First-principles data

ordered Ge0.25Si0.75O2 [C2] by LDA => shortest bond length from Si to its first coordination sphere 1.609 Å, distance from silicon to the furthest atom in its first coordination sphere 1.619 Å
SiBr3 [C2/m] by r2SCAN+D3(BJ) => shortest bond length from Si to its first coordination sphere 2.202 Å, distance from silicon to the furthest atom in its first coordination sphere 2.326 Å
WGeSiO6 [P2] by GGA-PBE => shortest bond length from Si to its first coordination sphere 1.636 Å, distance from silicon to the furthest atom in its first coordination sphere 1.642 Å
ordered Zr0.25Ti0.75Si [Pm] by GGA-PBE => shortest bond length from Si to its first coordination sphere 2.416 Å, distance from silicon to the furthest atom in its first coordination sphere 2.873 Å